Computed values

When neutral antisite Al on the Pt sublattice in Al<sub>2</sub>IrPt (P4/mmm) (32-atom cell, chemical potentials of the pure elements) is calculated with PET-OMat-S (machine-learned potential), the formation enthalpy is 1.67 eV.
We ran PBEsol on the (100) surface of Mn2RuPtP2 (Pmn21) (5.4 Å film) and found that its E<sub>vac</sub> − E<sub>F</sub> is 4.71 eV.